Calculated properties

Ir3Co3Sc2B4 [P6/mmm, #191], periodic 1/1 multilayer by r2SCAN meta-GGA (remark: doubtful) -> volume per atom 11.7 Å³ per atom